Compound & Space group & System & Functional & Distance between the Zn-O neighbours that the load stretches most (at 12.5% tensile strain) [Å] & Distance between the Zn-O neighbours that the load stretches most (at 13.1% tensile strain) [Å] & Distance between the Zn-O neighbours that the load stretches most (at 13.8% tensile strain) [Å] & Distance between the Zn-O neighbours that the load stretches most (at 15% tensile strain) [Å] & Distance between the Zn-O neighbours that the load stretches most (at 17.5% tensile strain) [Å] \\
\hline
hexagonal ZnO & P6$_3$mc, #186 & wurtzite phase, tensile loading in the [2$\bar{1}$$\bar{1}$0] direction under 8 GPa constant confining pressure, remaining stresses relaxed, stress and strain measured from the hydrostatically compressed state & r2SCAN meta-GGA & 1.974 & 1.975 & 1.978 & 1.983 & 1.997 \\